Simulation summary

## NbMnRuAl (F4̄3m)
DFT (r2SCAN) results
interband ε2 at 0.5 eV: 60
interband ε2 at 0.75 eV: 49
interband ε2 at 1 eV: 29
interband ε2 at 1.25 eV: 21
interband ε2 at 1.5 eV: 25
interband ε2 at 2 eV: 23

## Co₂MoSi (P4/mmm)
DFT (r2SCAN) results
interband ε2 at 0.5 eV: 33
interband ε2 at 0.75 eV: 20
interband ε2 at 1 eV: 20
interband ε2 at 1.25 eV: 22
interband ε2 at 1.5 eV: 24
interband ε2 at 2 eV: 25